Within r²SCAN+rVV10+SOC, a neutral Si vacancy in PtGaSi [P4/nmm] (24-atom cell, from the pure elements) is found to have a defect formation enthalpy ΔH_f of 1.17 eV.